Computed values

Ir (space group Fm-3m), free-standing 0.67 nm thick (111) film, 3 atomic layers, with 7.8 O atoms/nm² adsorbed in an ordered layer on the top face, 300 K, current along [1-21]
functional: PBEsol on rescaled r2SCAN geometries
remark: not checked against measurements; functionals differ widely on its moments
conductance per unit width in the ballistic limit: 13.5 G₀/nm
ballistic conductance per unit cross-sectional area: 1.58 ×10¹⁵ S/m²
bulk-normalized ballistic conductance per area: 0.779
(σ/τ)/(σ/τ)_bulk at equal constant τ: 0.488
ballistic conductance relative to the clean film along the same crystal direction: 0.759